First-principles data

compound	space group	case	functional	result
Ag3Ga2InSe6	No. 82	interstitial Na atom (Na_{i})	the study of a defect (r2SCAN+rVV10, against HSE06's band edges)	mid-gap defect formation energy in the most favourable chemical-potential limit 1.04 eV; energy to form the interstitial from its elemental reservoir at a mid-gap Fermi level -1.02 eV
Y2HfO5	Cmcm	interstitial Si	the study of a defect (r2SCAN, against HSE06's band edges)	mid-gap defect formation energy in the most favourable chemical-potential limit 0.45 eV; energy to form the interstitial from its elemental reservoir at a mid-gap Fermi level 0.45 eV
Cu2SeSiTe2	No. 36	interstitial N atom (N_{i})	the study of a defect (r2SCAN, against HSE06's band edges)	mid-gap defect formation energy in the most favourable chemical-potential limit 2.67 eV; energy to form the interstitial from its elemental reservoir at a mid-gap Fermi level 0.65 eV
O4WZn2	No. 15	Li substituting for Zn (Li_{Zn})	the study of a defect (r2SCAN, against HSE06's band edges)	mid-gap defect formation energy in the most favourable chemical-potential limit 0.81 eV
calcium ferrite-type In2O4Sr	-	Au substituting for In (Au_{In})	the study of a defect (r2SCAN, against HSE06's band edges)	mid-gap defect formation energy in the most favourable chemical-potential limit 1.75 eV
HfO4Zr	No. 115	Y substituting for Zr (Y_{Zr})	the study of a defect (r2SCAN, against HSE06's band edges)	mid-gap defect formation energy in the most favourable chemical-potential limit -0.30 eV
CF2Sc2	No. 164	interstitial H atom (H_{i})	the study of a defect (r2SCAN+rVV10, against HSE06's band edges)	mid-gap defect formation energy in the most favourable chemical-potential limit 0.86 eV
SeTe	No. 1	interstitial O atom (O_{i})	the study of a defect (r2SCAN+rVV10, against HSE06's band edges)	mid-gap defect formation energy in the most favourable chemical-potential limit 1.12 eV; energy to form the interstitial from its elemental reservoir at a mid-gap Fermi level -0.55 eV
keatite O2Si	-	Al substituting for Si (Al_{Si})	the study of a defect (r2SCAN, against HSE06's band edges, with one trapped carrier's self-interaction removed)	mid-gap defect formation energy in the most favourable chemical-potential limit 0.48 eV
BiSb7Te12	No. 12	Zn substituting for Sb (Zn_{Sb})	the study of a defect (r2SCAN+rVV10, against HSE06's band edges)	mid-gap defect formation energy in the most favourable chemical-potential limit 0.25 eV
In2SbP	I-42d	Sn on In's site	the study of a defect (r2SCAN+rVV10, against HSE06's band edges)	mid-gap defect formation energy in the most favourable chemical-potential limit 0.13 eV
beta′-MoO3	-	Ta substituting for Mo (Ta_{Mo})	the study of a defect (r2SCAN, against HSE06's band edges)	mid-gap defect formation energy in the most favourable chemical-potential limit 1.66 eV
CdS2Zn	No. 115	Ag substituting for Cd (Ag_{Cd})	the study of a defect (r2SCAN, against HSE06's band edges, with one trapped carrier's self-interaction removed)	mid-gap defect formation energy in the most favourable chemical-potential limit 0.37 eV
AgCuHgSnTe4	No. 82	interstitial S atom (S_{i})	the study of a defect (r2SCAN, against HSE06's band edges)	mid-gap defect formation energy in the most favourable chemical-potential limit 1.56 eV; energy to form the interstitial from its elemental reservoir at a mid-gap Fermi level 1.05 eV
Al2As3In	No. 9	Mn substituting for In (Mn_{In})	the study of a defect (r2SCAN+rVV10, against HSE06's band edges)	mid-gap defect formation energy in the most favourable chemical-potential limit 0.48 eV; E_form (lowest-energy defect site, midgap E_F, growth conditions favouring the defect) 0.48 eV
SeTe4Zn5	No. 156	Cu substituting for Zn (Cu_{Zn})	the study of a defect (r2SCAN+rVV10, against HSE06's band edges, with one trapped carrier's self-interaction removed)	mid-gap defect formation energy in the most favourable chemical-potential limit 0.01 eV
SSb2Se2	No. 166	Mo substituting for Sb (Mo_{Sb})	the study of a defect (r2SCAN+rVV10, against HSE06's band edges)	mid-gap defect formation energy in the most favourable chemical-potential limit 1.39 eV
Al2CS	I-42d	N on S's site	the study of a defect (r2SCAN, against HSE06's band edges, with one trapped carrier's self-interaction removed)	mid-gap defect formation energy in the most favourable chemical-potential limit 2.25 eV
Cd2Zn2TeSe3	C2	Ag on Cd's site	the study of a defect (r2SCAN+rVV10, against HSE06's band edges, with one trapped carrier's self-interaction removed)	mid-gap defect formation energy in the most favourable chemical-potential limit 0.54 eV; E_form (lowest-energy defect site, midgap E_F, growth conditions favouring the defect) 0.54 eV
alpha-BiNbO4	-	interstitial Cu atom (Cu_{i})	the study of a defect (r2SCAN, against HSE06's band edges)	mid-gap defect formation energy in the most favourable chemical-potential limit 0.80 eV; energy to form the interstitial from its elemental reservoir at a mid-gap Fermi level 0.80 eV
Ag2GeHgSe3Te	No. 8	interstitial Cu atom (Cu_{i})	the study of a defect (r2SCAN+rVV10, against HSE06's band edges)	mid-gap defect formation energy in the most favourable chemical-potential limit 0.55 eV; energy to form the interstitial from its elemental reservoir at a mid-gap Fermi level 0.32 eV
MgO5Pb2	No. 63	In substituting for Pb (In_{Pb})	the study of a defect (r2SCAN, against HSE06's band edges)	mid-gap defect formation energy in the most favourable chemical-potential limit 1.40 eV
Cu2Al2Se3S	C2	interstitial Cu	the study of a defect (r2SCAN, against HSE06's band edges)	mid-gap defect formation energy in the most favourable chemical-potential limit 1.66 eV; energy to form the interstitial from its elemental reservoir at a mid-gap Fermi level 1.66 eV
A-type Dy2O3	-	interstitial N atom (N_{i})	the study of a defect (r2SCAN, against HSE06's band edges)	mid-gap defect formation energy in the most favourable chemical-potential limit 4.56 eV; energy to form the interstitial from its elemental reservoir at a mid-gap Fermi level 3.53 eV